DFT results

formula, space group, method, minimum distance from Ac to its nearest neighbors [angstrom], distance from Ac to its farthest first-shell neighbor [angstrom]
CuAcF6, C2/m, HSE, 2.671, 2.701